First-principles data

Compound	Space group	Theory	ε″ (interband, 0.5 eV)	ε″ (interband, 0.75 eV)	ε″ (interband, 1 eV)	ε″ (interband, 1.25 eV)	ε″ (interband, 1.5 eV)	ε″ (interband, 2 eV)
Co3Si	P63/mmc	r2SCAN meta-GGA	52	49	46	43	37	23